We ran r²SCAN+SOC on a neutral C vacancy defect (next to 3 Ta and 3 Ti) in Al2C4Ta5Ti (P-3m1, No. 164) (48-atom supercell, referenced to the pure elements) (remark: doubtful: it includes the strain energy of another functional's geometry) and found that its formation energy E_f is 2.11 eV. We ran PBEsol on a neutral O vacancy defect (next to 1 Si) in GeHf2O8Si (C2, No. 5) (24-atom supercell, referenced to the pure elements) (remark: doubtful: it relaxed to a cell whose proportions differ from the given one's by over 8%) and found that its formation energy E_f is 5.96 eV. We ran HSE06 on a neutral Ni-on-Al antisite in Ni3Cu2Al (P-3) (36-atom cell, from the pure elements) (remark: doubtful: it includes the strain energy of another functional's geometry) and found that its formation energy E_f is 0.38 eV. We ran r²SCAN on a neutral O vacancy defect (5-fold site) in Ba2CuO6W (I4/mmm, No. 139) (30-atom supercell, referenced to the pure elements) and found that its formation energy E_f is 3.85 eV. We ran r²SCAN+D3(BJ) on a neutral Nb vacancy defect (site 1 of 3) in C2Nb5 (P-1, No. 2) (C-rich case, periodic cell with 28 atoms) (remark: doubtful: it includes the strain energy of another functional's geometry) and found that its formation energy E_f is 3.75 eV. When a neutral Bi vacancy defect in Bi4Ca2Sn (I4/mmm, No. 139) (28-atom supercell, referenced to the pure elements) is calculated with r²SCAN (remark: doubtful), the formation energy E_f is 0.67 eV. We ran mBEEF on a neutral La vacancy defect in As5La (P2_1/m, No. 11) (As-rich case, periodic cell with 36 atoms) (remark: doubtful: it includes the strain energy of another functional's geometry) and found that its formation energy E_f is 1.41 eV. When a neutral Si antisite on the Ge site in GeSi5 (P6_3mc, No. 186) (Ge-rich case, periodic cell with 48 atoms) is calculated with PET-OMat-S (machine-learned potential), the formation energy E_f is -0.09 eV. When a neutral Ti vacancy (site 2 of 4) in Ti9ZnIn2 (P4/mmm) (24-atom cell, from the pure elements) is calculated with PET-OMAD-S (machine-learned potential), the formation energy E_f is 1.76 eV. When a neutral Cu vacancy defect in gillardite (Cl2Cu3H6NiO6) (36-atom supercell, referenced to the pure elements) is calculated with PBEsol (remark: doubtful), the formation energy E_f is 1.12 eV. When a neutral S-on-Te antisite (site 1 of 3) in Cd6STe5 (C222) (24-atom cell, from the pure elements) is calculated with vdW-DF2 (remark: doubtful: it includes the strain energy of another functional's geometry), the formation energy E_f is -1.19 eV. We ran r²SCAN on a neutral F interstitial in AgF6FrGe (P312, No. 149) (27-atom supercell, referenced to the pure elements) and found that its formation energy E_f is -1.33 eV.